Computed values

1. Li1 S2 Sm1 (R3̄m, #166): PBEsol energy to lift an f electron into the empty bands, in the Hubbard-I limit 6.3 eV